Simulation summary

TaNb2P3 in Fdd2, zirconium incorporated on the tantalum sublattice (ZrTa), 16.7% Zr / DFT (PBE) / computed energy separation between the highest filled and lowest empty states 0.000 eV